{"compound": "Ag4CuNiSn2", "space_group": "Pm, No. 6", "system": "uniaxial [100] strain of +1%, laterally clamped", "method": "r2SCAN", "average nearest-neighbor distance ⟨dNN⟩ [Å]": 2.690, "min. Cu–1NN distance [Å]": 2.656, "longest center-to-vertex distance in the Cu coordination polyhedron [Å]": 3.294}
{"compound": "Ni12AlP3", "space_group": "P4/mmm, No. 123", "system": "ε_biax = -1.6% in the (100) plane", "method": "r2SCAN", "cell volume per atom [Å3/atom]": 10.3}
{"compound": "Sn7Ge2Si5", "space_group": "R3m, No. 160", "method": "BEEF-vdW", "remark": "doubtful: it includes the strain energy of another functional's geometry", "ΔEf [eV per atom]": 0.16}
{"compound": "ZrVSi2O7", "space_group": "C2, No. 5", "system": "alternating spin-up and spin-down (010) planes", "method": "mBEEF", "computed band gap [eV]": 1.64}
{"compound": "HfVS2Se2", "space_group": "P-3m1, No. 164", "method": "rVV10", "ΔEf [eV per atom]": -1.14}
{"compound": "D019 Ti3In", "space_group": "P63/mmc", "method": "MS2", "DOS within ~0.2 eV of EF [states/eV per atom]": 0.899}
{"compound": "Hf2Ni3Cu3", "space_group": "R32, No. 155", "method": "LDA (VWN)", "DOS within ~0.2 eV of EF [states/eV per atom]": 0.445}
{"compound": "LaPt", "space_group": "P63/mmc", "method": "HISS", "bulk modulus B0 [GPa]": 88}